{"compound": "gas-phase dissociation BH2(NHtBu) → BH(NHtBu) + H", "method": "CCSD(T)//ωB97X-D3(BJ)", "remark": "not checked against measurements", "bond dissociation energy at 0 K [eV]": 4.49}
{"compound": "gas-phase dissociation InF3(OMe2) → InF3 + Me2O", "method": "ωB97M-V//ωB97X-D3(BJ)", "remark": "not checked against measurements", "bond dissociation energy at 0 K [eV]": 1.19}